{"compound": "B-Nb2O5", "space_group": "C2/c", "system": "In on Nb's site", "method": "DD-RSH-CAM", "classical energy barrier to non-radiative electron capture by the defect in charge state -1 [eV]": 0.12, "peak photon energy emitted if electron capture by the -1 charge state is radiative [eV]": 0.94}
{"compound": "bare, unpassivated (110) In0.5Ga0.5As", "system": "surface Ga atom (bonded to 3 As, and to Cl of the adsorbate; 0.4 Å below the adsorbate-free surface's top heavy atom) beside reacted Si2Cl6 (split into Cl5Si2 (on As) and Cl (on Ga)), surface concentration Γ = 0.69 nm⁻²", "method": "r²SCAN ΔSCF on r²SCAN+rVV10 geometries", "remark": "its lab check passed, but had no case like this; the alloy is an ordered stand-in; other products may be lower", "gallium 2p3/2 core-electron binding energy shift (ΔCEBE) from the same level in the substrate [eV]": 0.11, "Ga 2p3/2 initial-state shift vs. the substrate line [eV]": -0.20, "Ga 2p3/2 final-state shift vs. the substrate line [eV]": 0.31}
{"compound": "pristine p(2×2)-reconstructed Ge(100) with buckled dimers", "system": "N atom (in H3N2; bonded to 2 H and N, and to Ge of the surface) of the adsorbed product of the step N2H4 → NHNH2* + H* (N2H4 dissociates at a bond to H), surface concentration Γ = 0.78 nm⁻²", "method": "PBEsol ΔSCF on r²SCAN+rVV10 geometries", "remark": "the product may have lower forms", "N 1s core-level binding energy (CLBE, from the surface's pre-adsorption vacuum level, aligned to one measured peak) [eV]": 405.97}
{"compound": "bixbyite In2O3", "space_group": "Ia-3", "system": "Al-N pair (Al_In–N_O), +2 charge state, spin-1/2, at the In site with 6 O neighbors at an average distance of 2.19 Å, near-C1 symmetry", "method": "r²SCAN on HSE06 geometries", "total net spin on aluminum atoms [electrons]": 0.00, "total net spin on indium atoms [electrons]": 0.02, "total net spin on nitrogen atoms [electrons]": 0.70, "total net spin on oxygen atoms [electrons]": 0.28}